DFT results

When SnHf<sub>4</sub>C<sub>2</sub>Se (#187) is calculated with PBEsol, the C<sub>33</sub> is 295.5 GPa, the C<sub>44</sub> is 121.5 GPa, the ν (Hill average) is 0.227, the isotropic aggregate V<sub>P</sub> is 4.980 km/s, the S-wave velocity of the polycrystalline material is 2.961 km/s and the θ<sub>D</sub>^el is 385.5 K.

When Cu3C (P6322) is calculated with PBEsol, the C<sub>33</sub> is 160.4 GPa, the C<sub>44</sub> is 14.95 GPa, the ν (Hill average) is 0.448, the isotropic aggregate V<sub>P</sub> is 4.682 km/s, the S-wave velocity of the polycrystalline material is 1.442 km/s and the θ<sub>D</sub>^el is 222.0 K.

We ran PBEsol on Nb<sub>2</sub>TaSi<sub>2</sub> (#127) and found that its C<sub>33</sub> is 315.9 GPa, its C<sub>44</sub> is 142.4 GPa, its maximum zone-centre vibrational frequency of the computational cell is 474.2 cm-1, its ν (Hill average) is 0.254, its isotropic aggregate V<sub>P</sub> is 6.473 km/s and its S-wave velocity of the polycrystalline material is 3.720 km/s.

We ran r2SCAN on Cu<sub>3</sub>TaTi<sub>4</sub> (#123) and found that its C<sub>33</sub> is 191.4 GPa, its C<sub>44</sub> is 65.22 GPa, its ν (Hill average) is 0.375, its isotropic aggregate V<sub>P</sub> is 4.965 km/s, its S-wave velocity of the polycrystalline material is 2.219 km/s and its θ<sub>D</sub>^el is 301.9 K.

When CuAg (P-3m1) is calculated with PBEsol, the C<sub>33</sub> is 214.5 GPa, the C<sub>44</sub> is 33.80 GPa, the free-carrier plasma energy averaged over all directions is 8.585 eV, the ω<sub>p</sub> (basal plane) is 8.555 eV, the Drude ħω_p (c-axis component) is 8.646 eV and the (ρλ)_avg over directions is 7.855 10⁻¹⁶ Ω m².

When GaIn<sub>3</sub>YN<sub>5</sub> (#160) is calculated with PBEsol, the C<sub>33</sub> is 256.3 GPa, the C<sub>44</sub> is 18.73 GPa, the ν (Hill average) is 0.372, the isotropic aggregate V<sub>P</sub> is 5.422 km/s, the S-wave velocity of the polycrystalline material is 2.449 km/s and the θ<sub>D</sub>^el is 332.5 K.

We ran PBEsol on Ca3Sc2Os (P4/mmm) and found that its C<sub>33</sub> is 61.55 GPa, its C<sub>44</sub> is 17.83 GPa, its ν (Hill average) is 0.278, its isotropic aggregate V<sub>P</sub> is 4.251 km/s, its S-wave velocity of the polycrystalline material is 2.359 km/s and its θ<sub>D</sub>^el is 259.4 K.

When La<sub>4</sub>Sb<sub>2</sub>S<sub>3</sub> (#164) is calculated with optB88-vdW, the C<sub>33</sub> is 36.01 GPa, the C<sub>44</sub> is 4.08 GPa and the ν (Hill average) is 0.361.

We ran PBEsol on Hf<sub>4</sub>CB<sub>3</sub> (#123) and found that its C<sub>33</sub> is 445.2 GPa, its C<sub>44</sub> is 81.20 GPa, its ν (Hill average) is 0.253, its isotropic aggregate V<sub>P</sub> is 5.400 km/s, its S-wave velocity of the polycrystalline material is 3.106 km/s and its θ<sub>D</sub>^el is 433.5 K.

We ran PBEsol on Al<sub>3</sub>Ni<sub>2</sub>La (#191) and found that its C<sub>33</sub> is 195.0 GPa, its C<sub>44</sub> is 71.67 GPa, its free-carrier plasma energy averaged over all directions is 4.787 eV, its ω<sub>p</sub> (basal plane) is 4.687 eV, its Drude ħω_p (c-axis component) is 4.982 eV and its (ρλ)_avg over directions is 11.20 10⁻¹⁶ Ω m².

When PoGa<sub>2</sub>Te<sub>4</sub> (#87) is calculated with LDA, the C<sub>33</sub> is 69.10 GPa, the C<sub>44</sub> is 18.40 GPa, the ν (Hill average) is 0.184, the isotropic aggregate V<sub>P</sub> is 2.802 km/s, the S-wave velocity of the polycrystalline material is 1.744 km/s and the θ<sub>D</sub>^el is 183.0 K.

We ran PBEsol on LiNaKSb (#160) and found that its C<sub>33</sub> is 19.76 GPa, its C<sub>44</sub> is 5.52 GPa, its ν (Hill average) is 0.212, its isotropic aggregate V<sub>P</sub> is 3.335 km/s, its S-wave velocity of the polycrystalline material is 2.015 km/s and its θ<sub>D</sub>^el is 208.7 K.

We ran PBEsol on Ru2CuAl3 (P4/mmm) and found that its C<sub>33</sub> is 316.3 GPa, its C<sub>44</sub> is 106.8 GPa, its free-carrier plasma energy averaged over all directions is 5.156 eV, its ω<sub>p</sub> (basal plane) is 5.677 eV, its Drude ħω_p (c-axis component) is 3.912 eV and its (ρλ)_avg over directions is 12.69 10⁻¹⁶ Ω m².

We ran PBEsol on ordered Sc<sub>2</sub>In<sub>0.5</sub>Al<sub>0.5</sub> (#187) and found that its C<sub>33</sub> is 140.6 GPa, its C<sub>44</sub> is 47.11 GPa, its ν (Hill average) is 0.247, its isotropic aggregate V<sub>P</sub> is 5.675 km/s, its S-wave velocity of the polycrystalline material is 3.288 km/s and its θ<sub>D</sub>^el is 390.7 K.

When NbHf<sub>3</sub>C<sub>2</sub>N<sub>2</sub> (#123) is calculated with PBEsol, the C<sub>33</sub> is 602.0 GPa, the C<sub>44</sub> is 154.8 GPa, the ν (Hill average) is 0.223, the isotropic aggregate V<sub>P</sub> is 6.610 km/s, the S-wave velocity of the polycrystalline material is 3.945 km/s and the θ<sub>D</sub>^el is 575.5 K.

When In<sub>2</sub>AuCu<sub>2</sub> (#156) is calculated with PBEsol, the C<sub>33</sub> is 232.0 GPa, the C<sub>44</sub> is 35.12 GPa, the free-carrier plasma energy averaged over all directions is 6.836 eV, the ω<sub>p</sub> (basal plane) is 7.332 eV, the Drude ħω_p (c-axis component) is 5.716 eV and the (ρλ)_avg over directions is 11.90 10⁻¹⁶ Ω m².